Simulation summary

Q: What does DFT-PBEsol give for ZrHf2Al4 intermetallic (space group I4/mmm, tetragonal) (at the lattice parameters of ZrTa2Al4)?
A: The R at 589 nm is 50.24 %, the real refractive index (589 nm) is 3.363, the imaginary refractive index (589 nm) is 2.829, the real refractive index (193 nm) is 1.569 and the imaginary refractive index (193 nm) is 2.542.

Q: What does MACE-MPA-0 (machine-learned potential) give for Ru7Cu intermetallic (space group Fm-3m, cubic) (remark: without LO-TO splitting)?
A: The maximum zone-center phonon frequency (no LO-TO splitting) is 187 cm⁻¹.

Task: estimate the DFT-PBEsol result for Mg5HgSe3Te3 (space group P3m1, trigonal).
Answer: formation energy -0.8 eV/atom

Q: What does HSEsol give for Sb4S3 (space group R-3m) (-1% biaxial strain in the (0001) plane)?
A: The calculated electronic band gap is 0.0 eV.

Task: estimate the DFT (r2SCAN) result for the ruthenium iron zinc carbide RuFe2ZnC (space group P4/mmm, tetragonal).
Answer: volume per atom 12 Å³/atom

Q: What does PET-OMat-S (machine-learned potential) give for PdNi3Si2 (space group P-6m2)?
A: The wavenumber of the lowest-lying optical phonon at the Brillouin zone centre (negative if imaginary) is -49.38 cm⁻¹.

Task: estimate the DFT-PBEsol result for CdGa4P4Se (space group R3m).
Answer: average electron effective mass 0.10 m_e

Task: estimate the DFT-PBEsol result for ordered Ga0.2Al0.8N (space group I-4, tetragonal) (+1% uniaxial strain parallel to [110]).
Answer: strain-induced change in total energy 0.768 meV atom⁻¹ and stress along the uniaxial loading direction (positive for tension) 2.409 GPa

Task: estimate the DFT-PBEsol result for FeCo3Au3 intermetallic (space group Cm, monoclinic).
Answer: min. Au–1NN distance 2.625 Å and distance from Au to its farthest first-shell neighbor 2.913 Å

Task: estimate the DFT-PBEsol result for platinum(IV) fluoride (space group I41md, tetragonal) (uniaxially strained by +1.5% along [110], zero transverse strain) (remark: doubtful: the cell may not be fully relaxed).
Answer: average electron effective mass 3.86 m_e

Task: estimate the DFT-PBEsol result for ordered Mg0.4Zn0.6S (space group I-4m2, tetragonal) (at the lattice parameters of Mg2Cd3S5).
Answer: hole effective mass (harmonic mean over directions) 0.548 m_e

Q: What does DFT-PBEsol give for La3Mg4Y (space group P4/mmm) (on the lattice of Sr3Mg4Y)?
A: The mean nearest-neighbor separation is 3.471 Å and the mean distance between the lanthanum site and the 14 closest atoms is 3.750 Å.